Computed values

Sr₂ThS₄ (No. 65) / HSE06+BSE (remark: doubtful) / binding energy Eb of the lowest-energy direct exciton: 0.584 eV / lowest bright exciton energy: 3.129 eV / 589 nm refractive index with excitonic contributions included: 2.337
Cu₃In (No. 194) / GGA-PBEsol / room-temperature resistivity: 5 micro-ohm cm
Rb₂SCl₆ (No. 225), +1% uniaxial strain along [111] / HSE06 / computed band-gap energy: 2.9 eV
Sc₂NbVO₇ (No. 8) / HISS / computed band-gap energy: 4.3 eV
Ag2AsS3 (Imm2) / PET-OMat-S (machine-learned potential) / Hill shear modulus: 14.74 GPa / Young's modulus (Voigt–Reuss–Hill average): 40.01 GPa / VRH Poisson's ratio: 0.357 / longitudinal acoustic velocity (polycrystalline average): 3.792 km/s / polycrystalline transverse sound velocity: 1.786 km/s / Debye temperature ΘD from the average sound velocity: 209.9 K
Cs₂Sb₂SeTe₃ (No. 1) / LDA / computed lowest direct bandgap: 1.376 eV
KLi₂SbS₄ (No. 121), +4.5% shear strain between [110] and [001] / HSE06 / computed lowest direct bandgap: 3.273 eV
Ru2IrNi2Al5 (P4mm), +3% uniaxial strain along [100], other dimensions held / GGA-PBEsol / room-temperature resistivity: 14 micro-ohm cm